First-principles data

formula; system; theory; mean bond distance of the stretching bonds [Å]
α-cristobalite SiO2(101) with 4.9 single silanols per nm²; "band of the O-H stretch of OH bonded to Zr (the 2nd highest in wavenumber of 3 such; one mode per cell) at the reacting site before the step Zr-O-H* + HfCl4 → Zr-O-HfCl3* + HCl (earlier: ZrCl4 binds at O-H and loses Cl as HCl, then H2O replaces the grafted group's Cl with OH, releasing HCl (three times)), 1.6 nm² cell"; rev-vdW-DF2; 0.970